With r²SCAN, we obtain for Ti$_{2}$WB$_{6}$ (#191) a B–B nearest-neighbor distance of 1.74 Å, a nearest-neighbour Ti–B distance of 2.37 Å and a nearest-neighbour W–B distance of 2.38 Å.

With r²SCAN+rVV10 shifted to the HSE06 gap, we obtain for K2TlI3 (Immm) an absorption threshold for vertical transitions at α = 1 μm⁻¹ of 4.04 eV, a calculated absorption onset energy minus bandgap of 0.03 eV, an absorption threshold for vertical transitions at α = 10 μm⁻¹ of 4.10 eV, a direct-transition absorption coefficient α(589 nm) of 0.00 per μm and an ideal solar cell efficiency η (thickness L = 0.5 μm, direct absorption) of 0.0 %.

With r²SCAN, we obtain for Ag5Au12Al2 (Immm) a bulk resistivity times mean free path along the axis where the product is largest of 14.7 ×10⁻¹⁶ Ω m².

With r²SCAN, we obtain for ErAsTe (#62) an electron effective mass along [010] of 0.18 m_0, an electron effective mass along [001] of 0.19 m_0 and an electron effective mass m$_{e}$* along the a direction of 0.24 m_0.